DFT results

| compound | space group | functional | smallest unscreened plasma frequency for any polarisation direction [eV] | free-carrier plasma frequency along the direction where it is highest [eV] | a-axis plasma frequency [eV] | b-axis plasma energy ħω_p [eV] | c-axis plasma energy ħω_p [eV] | r.m.s. velocity on the Fermi surface [10⁵ m/s] |
|---|---|---|---|---|---|---|---|---|
| orthorhombic YCu6In6 | No. 71 | r²SCAN | 4.80 | 5.82 | 5.82 | 4.80 | 4.89 | 9.03 |
| hexagonal Zr9Mo4Co | No. 194 | r²SCAN | 1.90 | 2.07 | 1.90 | 1.90 | 2.07 | 1.84 |